DFT results

| compound | space group | method | result | measured |
|---|---|---|---|---|
| Ba2Si5N8 | No. 31 | HSE06 | calculated band gap 4.13 eV | optical gap = 3.98 eV (approximate) |
| Al8CoSc2 | No. 123 | r2SCAN | net moment 0.00 μB/atom | - |